Compound  Symmetry  Method  Result
orthorhombic La₅SbSe₄  Immm  r2SCAN+rVV10  plasma frequency 4.29 eV; rms Fermi velocity 6.18 ×10⁵ m/s; resistivity times mean free path 17.1 ×10⁻¹⁶ Ω m²; lowest plasma frequency 3.70 eV; highest plasma frequency 4.82 eV; resistivity times mean free path along best axis 14.2 ×10⁻¹⁶ Ω m²
tetragonal Cr₅N₄Ta₃  P4mm  DFT (r2SCAN)  plasma frequency 4.21 eV; rms Fermi velocity 5.46 ×10⁵ m/s; resistivity times mean free path 16.4 ×10⁻¹⁶ Ω m²; lowest plasma frequency 0.35 eV; highest plasma frequency 5.15 eV; resistivity times mean free path along best axis 11.0 ×10⁻¹⁶ Ω m²
tetragonal CaSc₂Zn₃  P4/mmm  DFT (r2SCAN)  plasma frequency 4.01 eV; rms Fermi velocity 4.43 ×10⁵ m/s; resistivity times mean free path 14.2 ×10⁻¹⁶ Ω m²; lowest plasma frequency 2.81 eV; highest plasma frequency 4.49 eV; resistivity times mean free path along best axis 11.9 ×10⁻¹⁶ Ω m²
tetragonal GaGe₂Sc  I4/mmm  DFT (r2SCAN)  plasma frequency 6.21 eV; rms Fermi velocity 9.09 ×10⁵ m/s; resistivity times mean free path 12.4 ×10⁻¹⁶ Ω m²; lowest plasma frequency 5.29 eV; highest plasma frequency 6.62 eV; resistivity times mean free path along best axis 11.6 ×10⁻¹⁶ Ω m²
monoclinic Ag₄Au  C2/m  DFT (r2SCAN)  plasma frequency 8.23 eV; rms Fermi velocity 13.3 ×10⁵ m/s; resistivity times mean free path 9.86 ×10⁻¹⁶ Ω m²; lowest plasma frequency 7.96 eV; highest plasma frequency 8.46 eV; resistivity times mean free path along best axis 9.11 ×10⁻¹⁶ Ω m²
orthorhombic AsRhY₂  Amm2  DFT (r2SCAN)  plasma frequency 0.96 eV; rms Fermi velocity 2.76 ×10⁵ m/s; resistivity times mean free path 165 ×10⁻¹⁶ Ω m²; lowest plasma frequency 0.56 eV; highest plasma frequency 1.11 eV; resistivity times mean free path along best axis 114 ×10⁻¹⁶ Ω m²
Nb2Fe3Rh  P63/mmc  DFT (r2SCAN)  plasma frequency 2.31 eV; rms Fermi velocity 1.67 ×10⁵ m/s; resistivity times mean free path 17.4 ×10⁻¹⁶ Ω m²; lowest plasma frequency 1.81 eV; highest plasma frequency 2.52 eV; resistivity times mean free path along best axis 15.5 ×10⁻¹⁶ Ω m²
Sc5NbCo6  Immm  DFT (r2SCAN)  plasma frequency 3.74 eV; rms Fermi velocity 5.03 ×10⁵ m/s; resistivity times mean free path 18.0 ×10⁻¹⁶ Ω m²; lowest plasma frequency 3.25 eV; highest plasma frequency 4.17 eV; resistivity times mean free path along best axis 14.6 ×10⁻¹⁶ Ω m²
orthorhombic RhSi₂Y  Cmcm  DFT (r2SCAN)  plasma frequency 5.16 eV; rms Fermi velocity 6.54 ×10⁵ m/s; resistivity times mean free path 12.9 ×10⁻¹⁶ Ω m²; lowest plasma frequency 2.97 eV; highest plasma frequency 6.38 eV; resistivity times mean free path along best axis 8.56 ×10⁻¹⁶ Ω m²
orthorhombic Au₂Y₃Zn₉  Immm  DFT (r2SCAN)  plasma frequency 3.75 eV; rms Fermi velocity 4.93 ×10⁵ m/s; resistivity times mean free path 19.4 ×10⁻¹⁶ Ω m²; lowest plasma frequency 3.13 eV; highest plasma frequency 4.75 eV; resistivity times mean free path along best axis 13.2 ×10⁻¹⁶ Ω m²
TaNb2Ge6  C222  DFT (r2SCAN)  plasma frequency 3.54 eV; rms Fermi velocity 4.05 ×10⁵ m/s; resistivity times mean free path 17.7 ×10⁻¹⁶ Ω m²; lowest plasma frequency 3.37 eV; highest plasma frequency 3.75 eV; resistivity times mean free path along best axis 16.5 ×10⁻¹⁶ Ω m²
monoclinic Ga₄Sn₂Sr₃  C2/m  DFT (r2SCAN)  plasma frequency 2.78 eV; rms Fermi velocity 5.60 ×10⁵ m/s; resistivity times mean free path 37.3 ×10⁻¹⁶ Ω m²; lowest plasma frequency 2.40 eV; highest plasma frequency 3.04 eV; resistivity times mean free path along best axis 30.0 ×10⁻¹⁶ Ω m²
cubic Al₁₂RhSc₄  Im-3m  DFT (r2SCAN)  plasma frequency 3.37 eV; rms Fermi velocity 5.31 ×10⁵ m/s; resistivity times mean free path 24.4 ×10⁻¹⁶ Ω m²
orthorhombic BPt₄  Ccce  DFT (r2SCAN)  plasma frequency 6.03 eV; rms Fermi velocity 7.11 ×10⁵ m/s; resistivity times mean free path 10.2 ×10⁻¹⁶ Ω m²; lowest plasma frequency 5.79 eV; highest plasma frequency 6.17 eV; resistivity times mean free path along best axis 9.79 ×10⁻¹⁶ Ω m²
tetragonal CaPt₂Si₂  I4/mmm  DFT (r2SCAN)  plasma frequency 6.34 eV; rms Fermi velocity 8.67 ×10⁵ m/s; resistivity times mean free path 11.1 ×10⁻¹⁶ Ω m²; lowest plasma frequency 3.96 eV; highest plasma frequency 7.25 eV; resistivity times mean free path along best axis 8.67 ×10⁻¹⁶ Ω m²
trigonal B₂Ca₃Pt₉Si  P-3m1  DFT (r2SCAN)  plasma frequency 3.47 eV; rms Fermi velocity 5.40 ×10⁵ m/s; resistivity times mean free path 23.6 ×10⁻¹⁶ Ω m²; lowest plasma frequency 3.36 eV; highest plasma frequency 3.67 eV; resistivity times mean free path along best axis 22.9 ×10⁻¹⁶ Ω m²
RuIn4  Im-3m  DFT (r2SCAN)  plasma frequency 4.58 eV; rms Fermi velocity 5.85 ×10⁵ m/s; resistivity times mean free path 14.2 ×10⁻¹⁶ Ω m²
tetragonal BaGePtSi₂  I4mm  DFT (r2SCAN)  plasma frequency 4.50 eV; rms Fermi velocity 7.02 ×10⁵ m/s; resistivity times mean free path 17.9 ×10⁻¹⁶ Ω m²; lowest plasma frequency 3.54 eV; highest plasma frequency 4.92 eV; resistivity times mean free path along best axis 15.6 ×10⁻¹⁶ Ω m²
trigonal AgAu₂Sc₃  P-3m1  DFT (r2SCAN)  plasma frequency 4.34 eV; rms Fermi velocity 4.74 ×10⁵ m/s; resistivity times mean free path 12.9 ×10⁻¹⁶ Ω m²; lowest plasma frequency 4.11 eV; highest plasma frequency 4.45 eV; resistivity times mean free path along best axis 12.4 ×10⁻¹⁶ Ω m²
monoclinic MoRu  C2/m  DFT (r2SCAN)  plasma frequency 5.67 eV; rms Fermi velocity 5.65 ×10⁵ m/s; resistivity times mean free path 9.21 ×10⁻¹⁶ Ω m²; lowest plasma frequency 4.95 eV; highest plasma frequency 6.35 eV; resistivity times mean free path along best axis 7.26 ×10⁻¹⁶ Ω m²
tetragonal Ge₂RhYZn  I-4m2  DFT (r2SCAN)  plasma frequency 3.84 eV; rms Fermi velocity 5.57 ×10⁵ m/s; resistivity times mean free path 19.2 ×10⁻¹⁶ Ω m²; lowest plasma frequency 3.70 eV; highest plasma frequency 4.11 eV; resistivity times mean free path along best axis 16.2 ×10⁻¹⁶ Ω m²
orthorhombic AlGaPtSc  Cmc2₁  DFT (r2SCAN)  plasma frequency 4.02 eV; rms Fermi velocity 5.59 ×10⁵ m/s; resistivity times mean free path 18.0 ×10⁻¹⁶ Ω m²; lowest plasma frequency 3.12 eV; highest plasma frequency 4.94 eV; resistivity times mean free path along best axis 12.1 ×10⁻¹⁶ Ω m²
orthorhombic AsCr₅Rh₆  Immm  DFT (r2SCAN)  plasma frequency 2.55 eV; rms Fermi velocity 2.36 ×10⁵ m/s; resistivity times mean free path 19.3 ×10⁻¹⁶ Ω m²; lowest plasma frequency 1.48 eV; highest plasma frequency 2.99 eV; resistivity times mean free path along best axis 14.5 ×10⁻¹⁶ Ω m²
cubic CaEuFeNbO₆  F-43m  r2SCAN+U  plasma frequency 0.50 eV; rms Fermi velocity 1.11 ×10⁵ m/s; resistivity times mean free path 340 ×10⁻¹⁶ Ω m²; spin polarisation of current 100 %